First-principles data

Calculations on the gas-phase ion-pair formation e⁻ + MoCl(OEt) → Mo(OEt)⁺ + Cl⁻ + e⁻ with ωB97M-V//ωB97X-D3(BJ) (remark: not checked against measurements) yield a thermochemical threshold energy at 0 K of 7.79 eV.

Calculations on the dissociative attachment process e + Si$_{2}$H$_{5}$Cl → Cl⁻ + Si$_{2}$H$_{5}$ in the gas phase (parent molecule: chlorodisilane) with PBE0-D3(BJ)//ωB97X-D3(BJ) (remark: not checked against measurements) yield a thermochemical threshold energy at 0 K of 0.91 eV.

Calculations on the gas-phase dissociative electron attachment e⁻ + SF3Cl → SF3 + Cl⁻ with PBE0-D3(BJ)//ωB97X-D3(BJ) (remark: not checked against measurements) yield a thermochemical threshold energy at 0 K of -1.17 eV.

With CCSD(T)//ωB97X-D3(BJ), we obtain for the gas-phase dissociative ionization e⁻ + GaH(NMe2) → GaH⁺ + NMe2 + 2 e⁻ (remark: not checked against measurements) a thermochemical threshold energy at 0 K of 10.18 eV.

Calculations on the gas-phase dissociative ionization e⁻ + BCl(NEtMe) → B(NEtMe) + Cl⁺ + 2 e⁻ with B2GP-PLYP-D3(BJ)//ωB97X-D3(BJ) (remark: not checked against measurements) yield a thermochemical threshold energy at 0 K of 16.67 eV.

With CCSD(T)//ωB97X-D3(BJ), we obtain for the gas-phase ion-pair formation e⁻ + SiH2(OiPr) → SiH(OiPr)⁺ + H⁻ + e⁻ (remark: not checked against measurements) a thermochemical threshold energy at 0 K of 9.81 eV.

Calculations on the formation of the ZrF$_{2}$(OH)⁺/OH⁻ ion pair in electron collisions with free ZrF$_{2}$(OH)$_{2}$ molecules with CCSD(T)//ωB97X-D3(BJ) (remark: not checked against measurements) yield a thermochemical threshold energy at 0 K of 11.12 eV.

Calculations on the gas-phase dissociative electron attachment e⁻ + AlHI2 → AlI2 + H⁻ with PBE0-D3(BJ)//ωB97X-D3(BJ) (remark: not checked against measurements) yield a thermochemical threshold energy at 0 K of 2.59 eV.

Calculations on the dissociative attachment process e + ReO$_{3}$ → O⁻ + ReO$_{2}$ in the gas phase with CCSD(T)//ωB97X-D3(BJ) (remark: not checked against measurements; some of this molecule's thresholds have a large triples correction) yield a thermochemical threshold energy at 0 K of 5.12 eV.

Calculations on the gas-phase dissociative electron attachment e⁻ + SnCl3(NEt2) → SnCl3 + NEt2⁻ with ωB97M-V//ωB97X-D3(BJ) (remark: not checked against measurements) yield a thermochemical threshold energy at 0 K of 1.87 eV.

With B2GP-PLYP-D3(BJ)//ωB97X-D3(BJ), we obtain for the gas-phase ion-pair formation e⁻ + 4-NCC6H4NH2 → C7H4N⁺ (SMILES N#Cc1cc[c]cc1) + NH2⁻ + e⁻ (parent molecule: 4-aminobenzonitrile) (remark: not checked against measurements) a thermochemical threshold energy at 0 K of 12.69 eV.

Calculations on the gas-phase dissociative ionization e⁻ + RhCp(CO) → RhCp⁺ + CO + 2 e⁻ with PBE0-D3(BJ)//ωB97X-D3(BJ) (remark: not checked against measurements; a ground state's spin is unsure) yield a thermochemical threshold energy at 0 K of 8.56 eV.

Calculations on the gas-phase dissociative ionization e⁻ + HfCl3(dmp) → HfCl2(dmp)⁺ + Cl + 2 e⁻ (dmp: 3-dimethylaminopropyl) with ωB97M-V//ωB97X-D3(BJ) (remark: not checked against measurements) yield a thermochemical threshold energy at 0 K of 10.58 eV.

Calculations on the gas-phase ion-pair formation e⁻ + Et2S2 → CH3CH2SSCH2CH2⁺ (rearranged) + H⁻ + e⁻ (parent molecule: diethyl disulfide) with r²SCAN-D4//ωB97X-D3(BJ) (remark: not checked against measurements) yield a thermochemical threshold energy at 0 K of 9.58 eV.

With ωB97M-V//ωB97X-D3(BJ), we obtain for the gas-phase dissociative ionization e⁻ + ZnMe(NC4H8) → ZnMe + NC4H8⁺ (rearranged) + 2 e⁻ (ligand: pyrrolidino) (remark: not checked against measurements) a thermochemical threshold energy at 0 K of 8.11 eV.

Calculations on the electron-induced fragmentation of gas-phase GaH into H⁺, a neutral gallium atom and 2 outgoing electrons with r²SCAN-D4//ωB97X-D3(BJ) (remark: not checked against measurements) yield a thermochemical threshold energy at 0 K of 16.34 eV.